Computed values

Ba6O37V12 in P1
functional: G0W0 with spin-orbit coupling
calculated band gap: 5.0 eV

PdF2 in I4/m
functional: HSE06
calculated least direct gap: 3.50 eV

KO2Sb in C2/c
functional: r2SCAN+rVV10
magnetic moment: 0.0 μB per atom

Nb9Sn4C6 in R-3m
functional: r2SCAN
magnetic moment: 0.0 μB per atom

H2OZn in P3m1
functional: r2SCANh
calculated least direct gap: 5.01 eV
density: 3.42 g/cm³
energy above competing phases: 85 meV/atom

Pr3Cu3Sb4 in I-43d, (110) surface
functional: RPBE
adsorption energy of C by RPBE: 3.06 eV

ZrAl3-type Pd3Tl (001) surface in I4/mmm
functional: r2SCAN
surface energy: 1.4 J/m²

Cs2CoF6 in Fm-3m
functional: r2SCAN+U
remark: the magnetic order is undecided
magnetic moment: 0.1 μB per atom

O8SiSn6 in F-43m
functional: r2SCAN
shear modulus: 22 GPa
Young's modulus: 56 GPa

CsMoReO7 in Cc, (021) surface
functional: r2SCAN+U+rVV10
remark: perhaps lowered by a distortion
surface energy: 0.5 J/m²

Pt2RhSn3Sr3 in P-62m
functional: r2SCAN
volume: 24 Å³ per atom

Hf26N35 in C2/m
functional: r2SCAN
shear modulus: 113 GPa
Young's modulus: 283 GPa

Ag2KO4Sb in P4_122, ion: O, by: vacancy, directions: 1
functional: r2SCAN (on a learned potential's structures, which DFT didn't relax again where its forces were small, with any size correction from that potential's own relaxations)
remark: here with no correction for the supercell's size
migration barrier for O by vacancies along the easiest path: 0.62 eV

LiLuMg6 in P-43m
functional: r2SCAN
magnetic moment: 0.0 μB per atom

Ba4ZnInNb2O12 in P4/mmm
functional: r2SCAN
largest atomic moment: 0.13 μB
magnetisation: 0.04 T
size of the spin polarisation at Fermi level: 82 %
lead of parallel spins over the best other order: 24 meV per magnetic atom

alpha-Mg2O4Si
functional: a search for surface states (r2SCAN)
calculated part of the gap that surface states fill: 1.02 eV
calculated reach of filled surface states into the gap: 0.12 eV
calculated reach of empty surface states into the gap: 0.89 eV